a Si dangling bond (backed by two O and one Si) near the interface of SiO2 on Si0.75Ge0.25(110) strained to Si, 1.4 Å into the amorphous SiO2 from interface 1, total charge 0, reaction: Si-H + NH3 → Si-NH2 + H2
functional: DFT-HSE06
remark: one path at one site in one model; an end point may not be fully relaxed; more than one step, with one saddle converged; not checked against measurements
energy of the transition state relative to the neutral passivated site alone and NH3 in the gas: 1.27 eV

dangling bond of N3≡Ga• type near the SiO<sub>2</sub> interface with both polar faces of Al<sub>0.25</sub>Ga<sub>0.75</sub>N, 0.6 Å into the Al0.25Ga0.75N from interface 1, the metal face, (0001), of Al0.25Ga0.75N against SiO2, total charge 0, reaction: among the atoms of Ga-H + NH3, a step that breaks Ga-H, Ga-O and N-H and forms Al-N, Al-H, Ga-O and H-H
functional: RPBE
remark: one path at one site in one model; a more direct path may be much lower; the H2 is bound to the site; not checked against measurements
energy of the transition state relative to the neutral passivated site alone and NH3 in the gas: 1.19 eV